DFT results

## NiAgIn2 (P21/m)
DFT-r2SCAN results
electronic density of states near the Fermi level (within about 0.2 eV): 0.429 states/eV per atom

## Os3Pd4 (C2/m), on the lattice of Fe3Pd4
DFT-PBEsol results
electronic density of states near the Fermi level (within about 0.2 eV): 0.915 states/eV per atom
Voigt–Reuss–Hill shear modulus: 171.8 GPa
aggregate Young's modulus Y (VRH): 447.3 GPa
ν (Hill average): 0.302
v_L (polycrystal): 5.868 km/s
polycrystalline transverse sound velocity: 3.126 km/s

## 1T-zirconium ditelluride, +1.2% shear strain between [11-20] and [1-100]
rev-vdW-DF2 results
electronic density of states near the Fermi level (within about 0.2 eV): 0.338 states/eV per atom
average electron speed at the Fermi level: 4.798 10⁵ m/s
energy relative to the unstrained structure: 0.360 meV/atom
τ: 0.340 GPa

## WMoCr2C2 (Pm)
DFT-r2SCAN results
electronic density of states near the Fermi level (within about 0.2 eV): 0.710 states/eV per atom
Voigt–Reuss–Hill shear modulus: 157.3 GPa
aggregate Young's modulus Y (VRH): 403.4 GPa
ν (Hill average): 0.282
v_L (polycrystal): 7.143 km/s
polycrystalline transverse sound velocity: 3.936 km/s

## CoPtNi2Si4 (I4mm)
HISS results
electronic density of states near the Fermi level (within about 0.2 eV): 0.173 states/eV per atom

## Sr2Au6In (Fm-3m), at 0.5 GPa
r2SCAN-L results
remark: doubtful
electronic density of states near the Fermi level (within about 0.2 eV): 0.237 states/eV per atom

## In3GaBSb5 (R3m), -3% uniaxial strain along [0001], other dimensions held
DFT-PBEsol results
electronic density of states near the Fermi level (within about 0.2 eV): 0.098 states/eV per atom
energy relative to the unstrained structure: 9.323 meV/atom
uniaxial stress (tension positive): -3.311 GPa

## Zr5Si4 (R-3m)
DFT (LDA) results
electronic density of states near the Fermi level (within about 0.2 eV): 0.359 states/eV per atom

## W3Co2Al3 (P-62m), on the lattice of Ti3Co2Al3
DFT-HSE06 results
electronic density of states near the Fermi level (within about 0.2 eV): 0.576 states/eV per atom

## In4NAs2Sb (R3m), -1% uniaxial strain along [0001]
DFT-r2SCAN results
electronic density of states near the Fermi level (within about 0.2 eV): 0.110 states/eV per atom
energy relative to the unstrained structure: 0.871 meV/atom
uniaxial stress (tension positive): -0.960 GPa

## CaZr2Mo (P4/mmm)
DFT-r2SCAN results
electronic density of states near the Fermi level (within about 0.2 eV): 0.827 states/eV per atom
average electron speed at the Fermi level: 2.662 10⁵ m/s

## UCoSn5 (P4/mmm)
DFT-PBEsol results
electronic density of states near the Fermi level (within about 0.2 eV): 1.505 states/eV per atom
spin polarisation near the Fermi level: 47.37 %